Q: What does HSE06 with spin–orbit coupling give for hole carriers in In$_{2}$SiTe$_{6}$ in C2/c, no. 15?
A: The Seebeck coefficient at 300 K (doping 1e+18 per cm³) is 630 μV/K, the Seebeck coefficient at 300 K (doping 1e+19 per cm³) is 432 μV/K, the Seebeck coefficient at 300 K (doping 1e+20 per cm³) is 241 μV/K and the Seebeck coefficient at 300 K (doping 1e+21 per cm³) is 66 μV/K.

Q: What does HSE06 give for holes in NdB3O6 in C2/c?
A: The Seebeck coefficient at 300 K (doping 1e+18 per cm³) is 656 μV/K, the Seebeck coefficient at 300 K (doping 1e+19 per cm³) is 458 μV/K, the Seebeck coefficient at 300 K (doping 1e+20 per cm³) is 264 μV/K and the Seebeck coefficient at 300 K (doping 1e+21 per cm³) is 102 μV/K.